PBE+U predicts that LiVPO5 [Aem2, orthorhombic] has a cell length a of 4.521 Å, a cell length b of 8.863 Å and a lattice parameter c of 9.137 Å.
r2SCAN predicts that KNiPS4 [P42/mnm, tetragonal] (+1% equibiaxial strain in (001)) has a cell length a of 8.363 Å, a lattice parameter c of 10.75 Å, a crystallographic density D_x of 2.271 g/cm^3, an average nearest-neighbor distance of 2.249 Å, a distance from phosphorus to the closest atom in its first coordination shell of 2.038 Å and a longest P–X distance (X = first-shell neighbor) of 2.043 Å.
PBE gives In2PCl [R-3m, rhombohedral] a cell length a of 4.148 Å, a lattice parameter c of 20.72 Å, a crystallographic density D_x of 4.776 g/cm^3 and an average nearest-neighbor distance of 2.869 Å.
PBE gives NaLi2CuTiSe4 [P-42m, tetragonal] a cell length a of 6.294 Å, a lattice parameter c of 5.745 Å, a crystallographic density D_x of 3.387 g/cm^3 and an average nearest-neighbor distance of 2.514 Å.
PBEsol predicts that Al3PAsSb [Cm, monoclinic] has a cell length a of 13.52 Å, a cell length b of 4.079 Å, a lattice parameter c of 5.760 Å, a crystallographic density D_x of 3.566 g/cm^3, an average nearest-neighbor distance of 2.437 Å and a conventional-cell β of 115.2 °.
PBE gives Zr2V3Au3 [P63/mcm, hexagonal] a cell length a of 8.091 Å and a lattice parameter c of 5.225 Å.
PBE+D3(BJ) predicts that SnMoS4 [Cm, monoclinic] has a cell length a of 11.40 Å, a cell length b of 3.355 Å, a lattice parameter c of 6.252 Å, a crystallographic density D_x of 4.844 g/cm^3, an average nearest-neighbor distance of 2.439 Å and a conventional-cell β of 100.6 °.
r2SCAN gives Au4N3Br2Cl [C2] (-3% uniaxial strain along [100]) a cell length a of 11.11 Å, a cell length b of 5.342 Å, a lattice parameter c of 8.094 Å, a crystallographic density D_x of 8.669 g/cm^3, an average nearest-neighbor distance of 2.154 Å and a distance from nitrogen to the closest atom in its first coordination shell of 1.997 Å.